* sodium vanadium oxide NaVO3 (R-3): r2SCAN, of the electrons alone, at long wavelengths index of refraction 2.101, optical birefringence 0.584; vs expt.: NaVO3 (β, metamunirite, Pnma): refractive index 1.78 (at 589 nm, least principal value)
* CaAs9 (R-3m): r2SCAN, for the best-conducting or the mean polarisation Epl of the lowest plasmon mode (best-conducting or average polarization) 18.26 eV
* SbAsF6 (Fdd2): HSE06 calculated direct gap Eg^dir 6.03 eV, calculated band gap in the presence of spin-orbit coupling 5.99 eV
* palladium gallium silicide Pd2GaSi (Fm-3m): r2SCAN D_calc 9.07 g/cm^3, ΔE vs. competing phases 203 meV/atom, crystal binding energy relative to isolated atoms 4.31 eV per atom, density of states at the Fermi level 0.29 per eV per atom
* ScRhGe (P-62m): r2SCAN magnetic moment per atom 0.00 μB per atom
* strontium calcium germanide SrCaGe (Pnma), temperature: 300: Boltzmann equation in PET-MAD (on a structure that the potential relaxed and DFT didn't) average lattice thermal conductivity at 300 K from the Boltzmann transport equation with a machine-learned potential 2.10 W/(m K), lattice thermal conductivity along the most conductive direction at 300 K from the Boltzmann transport equation with a machine-learned potential 2.20 W/(m K), min. principal κL (300 K, BTE, MLIP) 2.00 W/(m K), ratio of κL along the most conductive direction to that along the least conductive at 300 K (Boltzmann transport, ML interatomic potential) 1.09, mean phonon thermal conductivity κph at 300 K for isotopically pure material (Boltzmann transport, machine-learned force field) 2.20 W/(m K), mode-averaged relative phonon linewidth ⟨Γ/ω⟩ (MLFF + BTE, 300 K) 1.3 %
* barium zirconium titanium oxide Ba2ZrTiO6 (Amm2): at 0 K, r2SCAN largest clamped electro-optic coefficient 14.75 pm/V, maximum n³r (clamped) 149.0 pm/V, n³r^S/ε in the optimum orientation (ε ∥ applied field) 3.55 pm/V
* SrMg2Pt (Cmcm): PBEsol with the coupling to phonons Sommerfeld constant γ 7.48 mJ/(mol K²)
* Mg2AsI (P-3m1): r2SCAN+rVV10 magnetic moment per atom 0.00 μB per atom
* sodium barium phosphide NaBaP (F-43m), temperature: 300, grain: 50: Boltzmann equation in PET-MAD, on a structure that the potential relaxed and DFT didn't coherence fraction κC/κL at 300 K (MLIP, BTE) 3 %, four-phonon scattering fraction for heat-carrying phonons at 300 K (BTE, MLIP) 22 %, cutoff MFP giving half of the total lattice thermal conductivity at 300 K by the BTE with a machine-learned force field 55.4 nm, orientationally averaged lattice thermal conductivity κ_lat with grain-boundary scattering (d = 50 nm, T = 300 K, ML potential, BTE) 1.52 W/(m K)
* thallium molybdenum telluride TlMo3Te3 (P6_3/m): r2SCAN+rVV10 formation energy per atom -0.34 eV per atom
* magnesium indium gallium sulfide MgInGaS4 (I-4): HSE06 calculated direct gap Eg^dir 3.35 eV
* calcium gallium molybdenum oxide Ca3Ga4MoO12 (Ia-3): LDA calculated band gap 1.99 eV
* Zr2PS2 (P-3m1): rev-vdW-DF2 formation energy per atom -1.54 eV per atom
* lithium copper phosphide Li3Cu2P2 (R-3m): phonons alone in r2SCAN, at 300 K r2SCAN electron mean free path at 300 K 20.7 nm
* SrAl2SiP (P3m1): r2SCAN D_calc 3.04 g/cm^3, ΔE vs. competing phases 99 meV/atom, crystal binding energy relative to isolated atoms 3.94 eV per atom, density of states at the Fermi level 0.26 per eV per atom